We ran DFT-LDA on Hf2ZrTiO8 (Pmm2) (under 3 GPa) and found that its calculated minimum direct energy gap is 2.818 eV.
When L12 Fe3Au is calculated with r2SCAN meta-GGA, the calculated bandgap is 0.00 eV.
When LiCo2GaO4 (C2/m) (under 16 GPa) is calculated with DFT (PBE), the calculated bandgap is 0.00 eV.
When Sr2ZrSnO6 (I4/m) ((001) plane strained biaxially by +1.5%) is calculated with DFT (PBEsol), the electron effective mass is 0.50 m0.
We ran DFT-LDA on MoW3S8 (Imm2) ((010) plane strained biaxially by -2%) and found that its orientationally averaged effective hole mass (harmonic average) is 0.708 m0, its energy relative to the unstrained structure is 14.01 meV/atom and its average of the two in-plane principal stresses (tension taken as positive) is -6.896 GPa.
When Sc3Al2N5 (R-3m) (+1% biaxial strain in the (11-20) plane) is calculated with DFT (PBE), the unit cell dimension c is 38.05 angstrom, the theoretical density is 4.105 g/cm^3, the nearest-neighbor distance averaged over all atoms is 2.169 angstrom, the shortest Sc–neighbor distance in the first coordination shell is 2.227 angstrom, the d_max from Sc to its first coordination shell is 2.237 angstrom and the ε_⊥ (normal to the (11-20) plane) is -0.464 %.
We ran vdW-DF on YRu2P2 (I4/mmm) and found that its average volume per atom is 16.5 A^3/atom.
We ran revPBE on FeCoB2 (Amm2) (+4.5% shear deformation between [001] and [100]) and found that its magnetization M is 0.22 μ_B/atom.
We ran DFT-LDA on In2PAs (P3m1) ((0001) plane strained biaxially by +3%) and found that its energy relative to the unstrained structure is 17.86 meV/atom and its average of the two in-plane principal stresses (tension taken as positive) is 3.566 GPa.
We ran DFT (PBEsol) on Cu2GeTe3 (Imm2) (+2% biaxial strain in the (100) plane) and found that its density of states within about 0.2 eV of the Fermi energy is 0.198 states/eV per atom, its energy relative to the unstrained structure is 5.378 meV/atom and its average of the two in-plane principal stresses (tension taken as positive) is 1.667 GPa.
When Mn3Ir (P6_3/mmc) ((10-10) plane strained biaxially by +0.8%) is calculated with DFT (PBE), the density of states within about 0.2 eV of the Fermi energy is 1.122 states/eV per atom, the energy relative to the unstrained structure is 2.656 meV/atom and the average of the two in-plane principal stresses (tension taken as positive) is 4.425 GPa.
When LiLaZnAs2 (Pmmm) (at 5 GPa) is calculated with SevenNet-0 (machine-learned potential) (remark: doubtful: it relaxed to a cell whose proportions differ from the given one's by over 8%), the average volume per atom is 19.5 A^3/atom.
We ran DFT (PBEsol) on Ga2PSb (R3m) ((0001) plane strained biaxially by -3%) and found that its average volume per atom is 23.1 A^3/atom.
When NbReS4 (P-6m2) (under 6 GPa) is calculated with rev-vdW-DF2, the density of states within about 0.2 eV of the Fermi energy is 0.758 states/eV per atom.
We ran DFT-LDA on InGaSe2 (R3m) (remark: doubtful: the gap is so narrow that the bands may be inverted) and found that its electron effective mass is 0.05 m0.
We ran DFT (PBE) on Na2MnSnTe4 (Cm) and found that its magnetization M is 0.44 μ_B/atom.
We ran PET-OMAD-S+D3(BJ) (machine-learned potential) on ScInO3 (R3c) ((10-10) plane strained biaxially by +1.5%) and found that its average volume per atom is 12.1 A^3/atom.
When WReS4 (P-6m2) (under 4 GPa) is calculated with DFT (PBE), the magnetization M is 0.00 μ_B/atom.
We ran AM05 on CuZnO2 (Pmc21) and found that its density of states within about 0.2 eV of the Fermi energy is 0.771 states/eV per atom, its spin polarization near E_F is -64.90 % and its maximum site-projected spin moment is 0.542 μ_B.
We ran DFT (PBEsol) on vanadium(II) selenide (Cmcm) (under 4 GPa) and found that its unit-cell parameter a is 3.725 angstrom, its unit cell dimension b is 5.792 angstrom, its unit cell dimension c is 5.946 angstrom, its theoretical density is 6.727 g/cm^3, its nearest-neighbor distance averaged over all atoms is 2.520 angstrom and its shortest V–neighbor distance in the first coordination shell is 2.520 angstrom.
When In2Ga3As5 (I-4m2) (+2.25% strain applied along the [110] axis) is calculated with MACE-MPA-0 (machine-learned potential), the average volume per atom is 26.3 A^3/atom.
When ReMnPt4Ga2 (R-3m) (under 1.5 GPa) is calculated with r2SCAN meta-GGA (remark: doubtful: the cell may not be fully relaxed), the maximum site-projected spin moment is 3.915 μ_B.
We ran PBE+U on LiMnSbO4 (P4322) and found that its unit-cell parameter a is 6.250 angstrom and its unit cell dimension c is 8.723 angstrom.
We ran MACE-MPA-0 (machine-learned potential) on Mg4Zn3O7 (R-3m) (R-3m ordering, 29% unlike pairs) and found that its average volume per atom is 9.9 A^3/atom.